Computed values

[HSE06+D3(BJ)//r2SCAN+rVV10] 6-atom Sn nanocluster on the CH3-capped Si(111) surface, one CH3 per top Si atom, unreacted with the surface (remark: the same calculation in r2SCAN+rVV10 missed its lab check): energy change on going from the flat-lying to the heaped or upright form = -1.33 eV
[optB88-vdW//rev-vdW-DF2] Al(acac)I2* = AlI2* + acac* on Ni2Al3(10-11) (Al-terminated), acac: acetylacetonate (remark: this method puts whole depositions too far uphill): reaction energy for separately adsorbed reactants and products = 0.05 eV
[HSE06 ΔSCF on r2SCAN+rVV10 geometries] bare anatase TiO2(101), N atom (in C6H14N; bonded to 2 C, and to Ti of the surface) of the adsorbed product of the step SiH3* → SiH2* + H* (earlier: SiH3(NiPr2) dissociates at its bond to NiPr2), coverage 0.86 per nm² (remark: not checked against measurements; the product may have lower forms): ΔBE(N 1s) vs. N bonded to 2 C and Si in SiH3(NiPr2)(g) = -0.91 eV
[rev-vdW-DF2] first-order saddle point for N diffusion into the stepped Ir(211) surface, 5.5 nitrogen atoms per square nanometre adsorbed (4 per cell), the most weakly bound one between its most stable site up to 2.15 Å deep and its most stable site 2.15 to 4.3 Å deep, the others staying on the surface: N vib. freq. (fixed host, lower of 2 modes ⊥ to path) = 652 cm⁻¹, vibrational wavenumber of N in the frozen host (upper of two modes normal to the path) = 872 cm⁻¹
[rev-vdW-DF2//r2SCAN+rVV10] amorphous Si3N4 with 4.3 NH2 and 4.3 NH per nm², etch step (*N)Si(OH)3 + H2O(g) → *NH + Si(OH)4(g) (H2O breaking the last Si-N back bond; once the site has reacted with 2 H2O), at the Si that starts bonded to O at 1.63, O at 1.64, O at 1.64 and N at 1.71 Å, whose 1.71 Å bond breaks, 1.16 nm² cell (remark: not checked against measurements; one patch of a glass that a learned potential made; one site of one small amorphous model; the surface is metastable, as it has a lower form): ΔE_ads prior to reaction (< 0 when bound) = -0.60 eV
[DFT (r2SCAN)] wurtzite aluminum nitride, complex formed by the N vacancy and a Si atom occupying an Al lattice site, spin state with total moment 0 μB for defect charge +2 and 1 μB for defect charge +1 (remark: the pair isn't bound at some charges; such energies were too low in their lab check): classical (Franck-Condon) emission energy for radiative electron capture at charge +2 = 1.48 eV, vertical photoionization energy for electron emission from charge state +1 = 3.24 eV, vertical emission energy for recombination of a valence band hole with the defect in charge state +1 = 1.67 eV, vertical valence-band-to-defect transition energy, initial charge +2 = 3.43 eV
[DFT (r2SCAN)] BP (F-43m), in tension along [100], other stresses relaxed (remark: not checked against measurements; in r2SCAN an instability sets in before the peak): engineering strain at the peak of the tensile stress–strain curve = 35 %
[LAK on r2SCAN geometries] BAs (F-43m) with a substitutional silicon concentration of 2.3×10²¹ cm⁻³ (6.25% of the boron sublattice), neutral dopants on a regular lattice, r2SCAN cell of the dopant-free crystal, SOC off (remark: the same calculation in HSE06 missed its lab check): theoretical change in the gap between the host-like VBM and CBM on doping = -0.122 eV
[LAK with a full core hole on r2SCAN geometries] amorphous ternary oxide containing indium and zinc in a mole ratio of 1 to 2, O atom (neighbours Zn at 1.94 Å (which has 4 O), Zn at 1.97 Å (3 O), Zn at 2.07 Å (4 O), Zn at 2.17 Å (5 O); 2.73 Å from the defect) at an O vacancy (charge +2; the missing O was bonded to 1 In and 3 Zn; nearest metals Zn at 2.0 Å, Zn at 2.2 Å, In at 2.4 Å, Zn at 2.7 Å and Zn at 3.3 Å), broadening width 1 eV, energies corrected to reproduce the experimental peak in ZnO (remark: not checked against measurements; a learned potential made the glass; includes a lasting rearrangement of the glass): O K-edge absorption intensity at the top of peak 1 of 3 (as a cross section) = 0.84 Mb, O K-edge absorption cross section at the 2nd of 3 peaks = 0.56 Mb, O K-edge absorption cross section at the 3rd of 3 peaks = 0.77 Mb
[r2SCAN+rVV10] adsorbate-free Al (111) facet, surface Al atom (bonded to 6 Al, and to F of the adsorbate; 0.3 Å above the adsorbate-free surface's top heavy atom) beside reacted SF6 (split into F3S (with no bond to the surface) and 3 × F (on Al)), surface coverage 0.91 nm⁻² (remark: other products may be lower): min. Al-Al bond distance = 2.82 Å, d_max(Al–Al) = 2.86 Å, bond length between surface Al and adsorbate F = 1.68 Å
[DFT (r2SCAN)] WC (P-6m2), Ga migration by the vacancy mechanism, on W's site, paired with a vacancy of W: net atomic charge of Ga from Bader analysis, lowest-energy state = 1.15 e, magnetic moment of Ga in the lowest-energy state = 0 μ_B, relaxation volume in the lowest-energy state = -1.6 Å3, shortest Ga-C distance in the lowest-energy state = 2.22 Å, shortest Ga-W distance in the lowest-energy state = 2.75 Å
[ωB97X-D3(BJ)] gaseous Ni(dmae)2⁻, doublet, anion of: bis(2-dimethylaminoethoxo)nickel: distance from the nickel centre to a ligand oxygen atom = 2.024 Å, distance from the nickel centre to a ligand nitrogen atom = 2.138 Å, θ(N–Ni–N) = 180 degrees, smallest nitrogen–nickel–oxygen angle = 85 degrees, θ_max(N–Ni–O) = 95 degrees, θ(O–Ni–O) = 175 degrees
[DFT (r2SCAN)] dinickel silicide (Pnma, no. 62), vacancy-mediated migration of Ti, Ni sublattice, paired with V_Ni, lattice parameters b < a < c (remark: not checked against measurements): impurity–vacancy binding energy (positive if attractive) = 0.28 eV
[LAK on r2SCAN geometries] amorphous In-Ga oxide (In:Ga = 1:5), Ga atom (bonded to 4 O; 3.14 Å from the defect) at an O vacancy holding one H (charge -1; as H on metal; the missing O was bonded to 1 In and 2 Ga; nearest metals Ga at 1.7 Å, In at 1.9 Å, Ga at 2.1 Å, Ga at 3.1 Å and Ga at 3.6 Å) (remark: such values missed their lab check; a learned potential made the glass; metals trap two of the electrons, and in HSE06 such forms are almost never as stable as charge +1; the sign means little, as η is near 1): ⁷¹Ga quadrupolar coupling constant C_Q = -17.2 MHz
[r2SCAN+rVV10] single Cr adatom at a square-microfacet (A-type) step on the Au(111) surface (remark: this method missed its lab check on barriers): migration barrier on the upper terrace, by hopping = 0.072 eV, migration barrier along the step bottom, by hopping = 0.436 eV, step-descent barrier by hopping, from the upper step edge = 0.382 eV, Ehrlich–Schwoebel barrier for hopping (step-descent saddle energy minus terrace saddle energy) = 0.330 eV, descent saddle-point energy for the exchange mechanism, relative to the upper-edge adsorption site = 0.137 eV, EES (exchange), descent saddle relative to terrace saddle = 0.085 eV
[RPBE on r2SCAN+rVV10 geometries] ferroelectric Pca2_1 ZrO2(001) film sandwiched between Ti-terminated TiN(111) electrodes under short-circuit conditions, 8 cation planes thick, rock-salt TiN strained to fit the film, abrupt single-domain model, polarization counted from cubic fluorite, with 1/2 O removed and 1/2 N added for each outermost cation at its top interface (remark: not checked against measurements; a band edge is near the Fermi level in r2SCAN+rVV10, so carriers may spill into the film; electrons in the film probably pin an interface's barrier; such voltages were far off in lab checks, mostly with the wrong sign): V_built-in (top-electrode minus bottom-electrode electron barrier, zero electric displacement) = 0.03 V
[r2SCAN-D4//ωB97X-D3(BJ)] the gas-phase dissociative electron attachment e⁻ + SeMe(NHtBu) → SeMe + NHtBu⁻ (remark: not checked against measurements): thermodynamic energy threshold E_thr at 0 K = 1.48 eV
[DD-PBE0 on HSE06 geometries] ferroelectric orthorhombic hafnia, In atom occupying a Hf lattice site, charge +1, spin 1, about C1 symmetry, nucleus: In with 7 O at 2.06 to 2.44 Å, part of the defect, 2.33 Å from the atom with the most spin (remark: a lower, rearranged state exists; the electron may be partly the host's own; the isotropic part lacks core polarization): indium-115 isotropic HFC constant = -82.7 MHz, ¹¹⁵In dipolar hyperfine coupling T (A∥ = A_iso + 2T) = 1.06 MHz
[LAK on r2SCAN geometries] amorphous In-Ga-Zn oxide (In:Ga:Zn = 2:1:2), Zn atom (bonded to 4 O; 2.43 Å from the defect) at interstitial H (charge -1; as a hydroxyl; nearest metals Zn at 2.4 Å, In at 2.5 Å, Zn at 2.7 Å, In at 2.9 Å and In at 3.0 Å) (remark: such values missed their lab check; a learned potential made the glass; it may ionize in a larger cell; metals trap two of the electrons, and in HSE06 such forms are almost never as stable as charge +1): ⁶⁷Zn quadrupole coupling constant (C_Q) = -27.2 MHz
[r2SCAN on HSE06 geometries] HfZrO4 (Pc), Mn on Hf's site, polar orthorhombic phase, Hf and Zr in alternate (001) planes, charge -1, spin 2, about C1 symmetry, nucleus: O with 2 Zr at 2.07 to 2.17 Å, 1 Hf at 2.15 Å and 1 Mn at 2.44 Å, 2.44 Å from the atom with the most spin (remark: in a test radical the isotropic part was over 25% off the all-electron value): ¹⁷O isotropic hyperfine coupling constant = -7.75 MHz, ¹⁷O dipolar hyperfine coupling T (A∥ = a_iso + 2T) = -1.84 MHz
[r2SCAN on HSE06 geometries] rutile SnO2 (P42/mnm), Pd on Sn's site, charge +1, spin 1/2, about C2v symmetry, nucleus: Sn with 6 O at 2.06 to 2.09 Å, 4.87 Å from the atom with the most spin, mean of 4 alike (remark: the isotropic part lacks core polarization): isotropic component of the tin-119 hyperfine tensor = 13.9 MHz, ¹¹⁹Sn dipolar hyperfine coupling T (A∥ = a_iso + 2T) = -0.15 MHz
[rev-vdW-DF2] H-elimination step cyclo[CH(CH2CH3)CH2CH2CH2CH2]* → cyclo[C(CH2CH3)CH2CH2CH2CH2]* + H* on a RuAl(110) slab with Al/Ru termination (remark: this method missed its lab check): ETS − EIS, with the adsorbed reactant as initial state = 0.95 eV, ETS relative to the gas-phase reactant = -0.05 eV
[r2SCAN+rVV10] planar-constrained hexagonal h-AlN with 8.33% of the cations replaced by In and 8.33% by Gd, σ = 0, single SQS configuration, Al40In4Gd4N48: ECN(N) = 4.1, average length of bonds to N = 1.974 Å
[DFT (r2SCAN)] Cl replacing Co at the coincident-site interface formed by Si-terminated CoSi2(111) and Ta-terminated WC-type TaN(0001), 1 solute per 0.86 nm², 7:12 surface unit cell match, twist angle 10.9°, TaN strain -2.2% and -2.2% (remark: not checked against measurements; an idealized interface, with no sites tried inside the TaN; the solute relaxes over 1 Å off that site): solute binding energy at the most stable site relative to a substitutional site in bulk CoSi2, negative if bound = -0.26 eV
[rev-vdW-DF2] surface reaction AlClF2* → AlClF* + F* on aluminum-terminated D023-ZrAl3(110): Al-F separation at the saddle point for the dissociating bond = 3.15 Å, abs(ν_imag) at the TS, rigid slab = 76 cm⁻¹, Bader charge on the adsorbate in the transition state (net) = -1.58 e, E_ZPE(TS) − E_ZPE(IS) = -0.02 eV
[hybrid DFT (HSE06)] Si vacancy defect near the (001) Si/HfSiO4 interface, upper Si(001)/HfSiO4 interface 1, 4.6 Å into the Si, site with 4 Si bonding partners, EF at the VBM of Si, against Si (remark: one site in one model; a nearby site is lower; a lower state of another sort isn't counted; not checked against measurements): formation energy for a defect charge of +2 = 3.42 eV, formation energy for a defect charge of 0 = 3.27 eV, formation energy for a defect charge of -2 = 5.12 eV
[r2SCAN+rVV10] supported Re_3 cluster on bare InP(110), lowest-energy configuration found, surface reaction allowed (remark: this method missed its lab check; may include a change of the surface itself; an atom lies within the surface; it reacts with the surface, and a lower structure may well be missing): energy per atom to break the cluster up completely into isolated adatoms on the surface = 1.37 eV, excess energy per atom relative to the bulk metal = 2.03 eV, Eb = (E_slab + n E_atom − E_cluster/slab)/n = 5.93 eV
[rev-vdW-DF2] antiparallel SnS2 bilayer undergoing an interlayer translation from the AbC AcB to the AbC BaC registry, stacking written from the bottom layer up, anion sites capitalized (remark: not checked against measurements; this method probably binds layers somewhat too strongly): interlayer adhesion energy = 16.98 meV/Å^2, sliding activation barrier Ea = 19.23 meV per unit cell, interlayer sliding barrier per unit area = 1.644 meV/Å^2
[DFT (PBEsol)] a CuInP2S6-type monolayer of AgInP2Se6, relaxed from a polar start, dipole pointing down (remark: the same calculation in r2SCAN+rVV10 missed its lab check; it has no polar well): z_cation − z_mid = -0.002 Å
[r2SCAN ΔSCF on r2SCAN+rVV10 geometries] bare TiN(100), surface Ti atom (bonded to 5 N, and to O of the adsorbate; 0.2 Å above the adsorbate-free surface's top heavy atom) beside intact adsorbed HCHO, coverage 0.86 per nm² (remark: its lab check passed, but had no case like this): ΔEB(Ti 2p3/2) relative to the substrate line = 0.76 eV, initial-state contribution to the substrate-referenced titanium 2p3/2 binding-energy shift = 0.56 eV, Ti 2p3/2 XPS shift due to final-state effects, measured from the substrate's own peak = 0.20 eV
[HSE06 on r2SCAN+rVV10 geometries] ZrO2 (polar orthorhombic, No. 29) doped with Al and V on 3.12% and 3.12% of the cation sites respectively, zero external stress, single Zr30AlVO64 SQS cell, lowest-lying free (unconstrained) switching path found, 32-f.u. cell (remark: not checked against measurements): ΔEsw (switching barrier) = 7.5 meV per formula unit
[DFT (r2SCAN)] m-zirconium dioxide, complex formed by a Ti atom occupying a Zr lattice site and a N atom occupying an O lattice site, charge +3, at a 3-fold site of O, C1 symmetry, atom: the defect's N, with 2 O, 1 Ti and 2 Zr as neighbours: single-atom spring constant k_max along the stiffest direction with all other atoms clamped = 29.3 eV/Å², second-largest eigenvalue of the single-atom Hessian (all other atoms frozen) = 23.1 eV/Å², on-site force constant along the softest direction (all other atoms fixed) = 15.1 eV/Å²